gas-phase dissociation MoOCl(NMe2)⁺ → MoO(NMe2)⁺ + Cl by ωB97M-V//ωB97X-D3(BJ) (remark: not checked against measurements) → energy change on dissociation at 0 K 4.10 eV
(101) surface of α-cristobalite SiO2 with a single-silanol density of 4.9 nm⁻², O atom (in C6H20GeHfN3O3; bonded to Ge and Hf; accepting an H bond from O) of the adsorbed product of the step Ge-O-H* + Hf(NMe2)4 → Ge-O-Hf(NMe2)3* + HNMe2 (earlier: GeCl4 binds at O-H and loses Cl as HCl, then H2O replaces the grafted group's Cl with OH, releasing HCl (three times)), coverage 0.61 per nm² by r2SCAN ΔSCF on r2SCAN+rVV10 geometries (remark: its lab check passed, but had no case like this; the product may have lower forms) → O 1s core-electron binding energy (CEBE) from the adsorbate-free substrate's vacuum level on a scale anchored to one measured line 536.30 eV, O 1s core-level shift with respect to the substrate line -1.67 eV, initial-state O 1s chemical shift referenced to the substrate signal -0.66 eV, O 1s final-state shift vs. the substrate line -1.01 eV
m-zirconium dioxide, Ge–F complex (Ge_Zr–F_i), in its lowest form at each charge by HSE06 (remark: not checked against measurements) → relaxation volume in charge state -3 with the Fermi level at the valence band maximum 12.7 Å^3, relaxation volume ΔV_rel of the -3 charge state, Fermi energy at the conduction band edge 14.4 Å^3, ∂E^f/∂ε_biax, (001) plane, tensile ε > 0, q = -3, E_F = VBM -215 meV/%, formation energy change per unit tensile strain under [100] uniaxial stress, q = -3, E_F at the valence band maximum -145 meV/%
(2×2) phase of fcc-site O on Ir(111) at 1/4 ML coverage, surface Ir atom (bonded to 9 Ir, and to N of the adsorbate; 1.0 Å below the adsorbate-free surface's top heavy atom; one of 2 alike) beside intact adsorbed Zr(NMe2)4, coverage 0.98 per nm² by r2SCAN ΔSCF on r2SCAN+rVV10 geometries (remark: its lab check passed, but had no case like this) → Ir 4f7/2 XPS peak position on a Fermi-referenced binding-energy scale calibrated with one measured line 60.46 eV, Ir 4f7/2 core-level shift with respect to the substrate line -0.35 eV, initial-state Ir 4f7/2 chemical shift referenced to the substrate signal -0.46 eV, Ir 4f7/2 final-state shift vs. the substrate line 0.11 eV
Si(NH2)3-OSiH3 + HF2⁻ reaction in water (Si–O cleavage, silicon oxynitride cluster model), 3 further explicit waters, etchant at 1 mol/L, associative path by LC-ωPBE-D3(BJ)/SMD//B3LYP-D4 (remark: this method missed its lab check) → Gibbs free energy of the product complex relative to the separated reactants at 25 °C -6.4 kJ/mol
the gas-phase dissociative ionization e⁻ + SnMeF2 → SnF2⁺ + CH3 + 2 e⁻ by CCSD(T)//ωB97X-D3(BJ) (remark: not checked against measurements) → thermochemical reaction threshold ΔE(0 K) 11.87 eV
amorphous Si3N4 with 4.3 × 10¹⁴ F/cm² and 4.3 × 10¹⁴ NH/cm², reaction BuSH → SBu* + H* (by S-H scission, opening one of the surface's Si-N bonds; BuSH = butanethiol), 1.16 nm² cell by r2SCAN+rVV10 (remark: its edge-sharing tetrahedra may be unusually reactive; one patch of a glass that a learned potential made; the slab has a lower form) → product-state length of the newly formed H–N bond 1.01 Å, product-state length of the newly formed S–Si bond 2.13 Å
S substituting for Si at the metastable form of the coincidence interface of C54 TiSi2(001) with N-terminated TiN(111), one solute atom per 1.38 nm², matched at 7:19 surface cells, rotated by 4.2°, TiN strained by -3.1% and -3.6%, with a the shortest axis and c the longest by r2SCAN (remark: not checked against measurements; an idealized interface, with no sites tried inside the TiN; the clean interface may be only metastable; the host has moments that may be an artifact; the conductor would break within itself first; the fracture surfaces are metastable) → free surface segregation energy, bulk TiSi2 substitutional site → TiSi2 fracture surface (negative when surface-bound) -3.17 eV